## Ru3LaSi2 (P6/mmm)
DFT (PBEsol) results
E_f: -0.63 eV atom⁻¹

## Pb2TiZrO6 (P4/mmm)
rVV10 results
remark: doubtful: it includes the strain energy of another functional's geometry
E_f: -2.59 eV atom⁻¹

## Cu3Mg2O5 (I-4m2)
TPSS results
remark: doubtful: it includes the strain energy of another functional's geometry
E_f: -1.26 eV atom⁻¹

## SiGe (R-3m)
SevenNet-0 (machine-learned potential) results
E_f: -0.01 eV atom⁻¹

## ordered Ta0.25Nb0.75P (Pmm2)
PET-OMAD-S (machine-learned potential) results
E_f: -1.08 eV atom⁻¹

## ordered Si0.5Ge2.5N4 (Pm)
PBE+D3(BJ) results
remark: doubtful: it includes the strain energy of another functional's geometry
E_f: -0.30 eV atom⁻¹

## InGaSSe (P-6m2)
PET-OMAD-S+D3(BJ) (machine-learned potential) results
E_f: -0.55 eV atom⁻¹

## Ga3Ta (I4/mmm)
DFT (PBE) results
E_f: -0.17 eV atom⁻¹

## Sn2GeSiTe8 (Pmmm)
DFT (PBE) results
E_f: 0.19 eV atom⁻¹

## SnC (P63mc), started as P63mc (form 2)
r2SCAN meta-GGA results
E_f: 0.69 eV atom⁻¹

## RuTiSr2O6 (I4/m)
r2SCAN meta-GGA results
E_f: -2.81 eV atom⁻¹

## SnTiPb2O6 (I4mm)
DFT (PBEsol) results
E_f: -1.94 eV atom⁻¹